DFT results

We ran DFT (r2SCAN) on the (10-17) face of Pd6Al [R-3m, #166] and found that its surface energy σ is 1.47 J/m².
We ran DFT (r2SCAN) on the (101) face of Ta3Tc [P4/mmm, #123] and found that its surface energy σ is 3.14 J/m².
When the (0001) face of SrCaLa8Si6O26 [P3, #143] is calculated with DFT (r2SCAN), the surface energy σ is 0.93 J/m².
We ran DFT (r2SCAN) on the (201) face of La2MgCu2 [P4/mbm, #127] and found that its surface energy σ is 0.88 J/m².